DFT results

* Ti5Ru in P63/mmc: PET-OMat-S (machine-learned potential) Voigt–Reuss–Hill shear modulus 47.02 GPa, VRH-averaged elastic modulus E 125.4 GPa, c$_{11}$ 178.6 GPa, c$_{12}$ 78.20 GPa, c$_{13}$ 104.2 GPa, c$_{33}$ 217.1 GPa
* monoclinic Co$_{2}$Hf$_{3}$Si$_{4}$ in C2/m, monoclinic: MACE-MPA-0 (machine-learned potential) Voigt–Reuss–Hill shear modulus 93.38 GPa, VRH-averaged elastic modulus E 237.7 GPa, Poisson's ratio (Voigt–Reuss–Hill average) 0.273, longitudinal sound velocity v$_{l}$ (polycrystalline) 5.625 km/s, polycrystalline transverse sound velocity 3.145 km/s, elastic Debye temperature θ$_{D}$ 423.0 K
* monoclinic Bi$_{6}$Se$_{4}$S$_{2}$Te$_{3}$ in Cm, monoclinic: PET-OMat-S+D3(BJ) (machine-learned potential) Voigt–Reuss–Hill shear modulus 18.02 GPa, VRH-averaged elastic modulus E 46.39 GPa, frequency of the highest optical mode at Γ in the computed cell 211.2 1/cm, E$_{mix}$ (ref. Bi$_{2}$Se$_{2}$Te and Bi$_{2}$S$_{2}$Te, both R-3m) -0.689 meV/atom, Poisson's ratio (Voigt–Reuss–Hill average) 0.287
* tetragonal CaRh$_{2}$Ge$_{2}$ in P4/nmm, tetragonal: PET-OMat-S (machine-learned potential) Voigt–Reuss–Hill shear modulus 35.31 GPa, VRH-averaged elastic modulus E 95.97 GPa, c$_{11}$ 155.3 GPa, c$_{12}$ 78.67 GPa, c$_{13}$ 98.88 GPa, c$_{33}$ 160.2 GPa
* hexagonal Zr$_{6}$RuIn$_{2}$ in P-62m, hexagonal: PET-MAD-S 1.6 (machine-learned potential) Voigt–Reuss–Hill shear modulus 38.71 GPa, VRH-averaged elastic modulus E 102.2 GPa, c$_{11}$ 141.3 GPa, c$_{12}$ 81.72 GPa, c$_{13}$ 70.54 GPa, c$_{33}$ 129.7 GPa
* OSSb2Se in #12: rVV10 Voigt–Reuss–Hill shear modulus 16.32 GPa, VRH-averaged elastic modulus E 41.27 GPa, Poisson's ratio (Voigt–Reuss–Hill average) 0.264
* orthorhombic Mg$_{2}$Rh$_{3}$Si in Cmmm, orthorhombic: PET-OMAD-S (machine-learned potential) Voigt–Reuss–Hill shear modulus 78.27 GPa, VRH-averaged elastic modulus E 200.3 GPa, Poisson's ratio (Voigt–Reuss–Hill average) 0.280, longitudinal sound velocity v$_{l}$ (polycrystalline) 5.731 km/s, polycrystalline transverse sound velocity 3.170 km/s, elastic Debye temperature θ$_{D}$ 439.5 K
* monoclinic Ta$_{4}$Co$_{3}$IrGe$_{4}$ in Pm, monoclinic: PET-OMat-S (machine-learned potential) Voigt–Reuss–Hill shear modulus 88.83 GPa, VRH-averaged elastic modulus E 234.1 GPa, frequency of the highest optical mode at Γ in the computed cell 304.3 1/cm, E$_{mix}$ (ref. TaCoGe and TaIrGe, both Pnma) 3.312 meV/atom, Poisson's ratio (Voigt–Reuss–Hill average) 0.318, longitudinal sound velocity v$_{l}$ (polycrystalline) 5.029 km/s